DFT results

When tetragonal CdZnS2 (space group P-4m2) (+2% uniaxial strain along [110]) is calculated with PET-OMat-S (machine-learned potential), the V/N is 23.1 Å3/atom. We ran HSE06 hybrid DFT on orthorhombic Sc2YN3 (space group Immm) and found that its theoretical band gap Eg is 0.97 eV.